Computed values

| Crystal | Method | Remark | Work of separation (WoS) [J/m²] |
|---|---|---|---|
| Cmcm CrB(021) on R-3c CaCO3(10-14) | r2SCAN+rVV10 | this method failed a lab check: work of separation | 0.72 |